* Rb₂HgSiSe₄ [#121]: PET-OMat-S (machine-learned potential) isotropic shear modulus μ (Hill approximation) 6.77 GPa, Young's modulus (Voigt–Reuss–Hill average) 18.08 GPa, elastic stiffness coefficient c11 29.67 GPa, elastic stiffness coefficient c12 11.37 GPa, elastic stiffness coefficient c13 6.37 GPa, elastic stiffness coefficient c33 63.57 GPa
* HfAu [#129]: r2SCAN (remark: doubtful) nearest-neighbor distance averaged over all atoms 2.846 angstrom
* SrAlGa₄ [#191]: HISS average volume per atom 21 Å3/atom
* PdIn₂ [#225]: PBEsol (remark: doubtful) density of states within about 0.4 eV of the Fermi energy 0.337 states/eV per atom
* Ti₆Ru₂CoNiCu₂ [#107]: HSE06 average volume per atom 14 Å3/atom
* RbPBr₆ [#12], -1.5% biaxial strain in the (001) plane: HSE06 average volume per atom 37 Å3/atom
* Mn₂Ge [#194], -0.5% biaxial strain in the (0001) plane: HSE06 (remark: doubtful; without LO-TO splitting) highest optical phonon frequency at Γ 228 cm-1
* Cd₂Zr₃O₈ [#12], -1.6% uniaxial strain along [001]: r2SCAN average volume per atom 14 Å3/atom